Computed values

Formula  Symmetry  System  Functional  log₁₀ D$_{tr}$ of Li (or upper bound) at 900 K for a vacancy fraction of 2% on its sublattice (universal-potential MD) [cm²/s]  log₁₀ σ_Li (ionic, 900 K, 2% of Li sites vacant, universal-potential MD, value or upper limit) [S/cm]  E$_{a}$ for Li diffusion (2% Li-site vacancies, uMLIP-MD) [eV]
LiBeN  P21/c  element: Li, temperature: 900, vacancies: 2  PET-MAD, by classical dynamics  -6.82  -1.58  0.42